Computed values

Calculations on anatase HfO₂ with RPBE (remark: doubtful: it includes the strain energy of another functional's geometry) yield a ΔE (vs. Pca21 phase) of -67.77 meV atom⁻¹.